Calculated properties

O6 Sb1 Sr2 Ta1 [No. 12], at 6 GPa
functional: PET-OMAD-S (machine-learned potential)
enthalpy difference with respect to the R-3 structure: -2.690 meV atom⁻¹